Calculated properties

| Crystal | Case | Theory | Remark | Result |
|---|---|---|---|---|
| amorphous InGaZnO4 (a-InGaZnO4) | Ga atom (bonded to 4 O; 3.49 Å from the defect) at an O vacancy holding two H (charge 0; as two H on metals; the missing O was bonded to 2 Ga and 1 Zn; nearest metals Ga at 1.7 Å, Ga at 1.9 Å, Zn at 2.0 Å, Zn at 3.8 Å and In at 3.9 Å) | HSE06 on r2SCAN geometries | such values missed their lab check; a learned potential made the glass | ⁷¹Ga quadrupole coupling constant (C_Q) 11.4 MHz |
| amorphous Ga2O3 | Ga atom (bonded to 5 O; 3.88 Å from the defect) at interstitial H (charge +1; as a hydroxyl; nearest metals Ga at 2.4 Å, Ga at 2.5 Å, Ga at 2.5 Å, Ga at 2.7 Å and Ga at 2.8 Å) | r2SCAN meta-GGA | such values missed their lab check; a learned potential made the glass | ⁷¹Ga quadrupole coupling constant (C_Q) -19.1 MHz; EFG tensor asymmetry 0.87 |
| a-In-Ga-O (cation ratio In:Ga = 1:2) | Ga atom (bonded to 5 O at 1.89 to 1.95 Å), defect-free, quenched sample 1 | r2SCAN meta-GGA | such values missed their lab check; a learned potential made the glass | ⁷¹Ga quadrupole coupling constant (C_Q) 17.0 MHz; EFG tensor asymmetry 0.53 |
| a-In-Ga-O (cation ratio In:Ga = 1:5) | Ga atom (bonded to 5 O; 2.54 Å from the defect) at interstitial H (charge +1; as a hydroxyl; nearest metals Ga at 2.5 Å, Ga at 2.5 Å, Ga at 2.7 Å, Ga at 2.8 Å and Ga at 3.1 Å) | HSE06 on r2SCAN geometries | such values missed their lab check; a learned potential made the glass | ⁷¹Ga quadrupole coupling constant (C_Q) 11.0 MHz |
| amorphous indium gallium zinc oxide with an atomic ratio of In:Ga:Zn = 2:1:3 | Ga atom (bonded to 4 O at 1.84 to 1.90 Å), defect-free, quenched sample 2 | r2SCAN meta-GGA | such values missed their lab check; a learned potential made the glass | ⁷¹Ga quadrupole coupling constant (C_Q) -8.1 MHz; EFG tensor asymmetry 0.70 |
| amorphous indium gallium zinc oxide with an atomic ratio of In:Ga:Zn = 2:1:2 | Ga atom (bonded to 4 O; 3.39 Å from the defect) at an O vacancy holding one H (charge -1; as H on metal; the missing O was bonded to 3 In and 1 Ga; nearest metals Ga at 1.6 Å, In at 2.2 Å, In at 2.4 Å, In at 2.5 Å and Ga at 3.4 Å) | HSE06 on r2SCAN geometries | such values missed their lab check; a learned potential made the glass; the structure isn't a minimum in HSE06; it may ionize in a larger cell; metals trap two of the electrons, and in HSE06 such forms are almost never as stable as charge +1; the sign means little, as η is near 1 | ⁷¹Ga quadrupole coupling constant (C_Q) -17.5 MHz |
| a-In-Ga-O (cation ratio In:Ga = 1:1) | Ga atom (bonded to 4 O; 1.69 Å from the defect) at an O vacancy (charge +2; the missing O was bonded to 1 In and 2 Ga; nearest metals Ga at 1.7 Å, Ga at 1.8 Å, In at 2.1 Å, Ga at 3.0 Å and Ga at 3.2 Å) | HSE06 on r2SCAN geometries | such values missed their lab check; a learned potential made the glass | ⁷¹Ga quadrupole coupling constant (C_Q) 15.8 MHz |
| amorphous indium gallium zinc oxide with an atomic ratio of In:Ga:Zn = 1:3:2 | Ga atom (bonded to 4 O at 1.81 to 1.91 Å) (the higher in coupling of 2 such), defect-free, quenched sample 5 | r2SCAN meta-GGA | such values missed their lab check; a learned potential made the glass; the sign means little, as η is near 1 | ⁷¹Ga quadrupole coupling constant (C_Q) 12.8 MHz; EFG tensor asymmetry 0.90 |